formula	space group	method	result
BaAu₂P₄	Fddd	r2SCAN with spin–orbit coupling	energy separation of the spin-split valence bands 0.00 meV; spin-splitting parameter α of the valence band 0.00 eV Å; energy separation of the spin-split conduction bands 0.00 meV; spin-splitting coefficient α for conduction electrons 0.00 eV Å
C₂₈H₂₈Cl₂Sn₂	P1̄	r2SCAN+rVV10	average QTAIM atomic volume of Sn 18.3 Å³; average QTAIM atomic volume of C 11.8 Å³; average QTAIM atomic volume of H 6.7 Å³; average QTAIM atomic volume of Cl 33.4 Å³
K₂TlCrBr₆	P2₁/c	r2SCAN+U+rVV10	net spin moment 0.00 Bohr magnetons per atom
Li3CuAl2O6	C2/m	r2SCAN	Al–O nearest-neighbor distance 1.91 Å; Cu–O nearest-neighbor distance 1.98 Å; Li–O nearest-neighbor distance 2.06 Å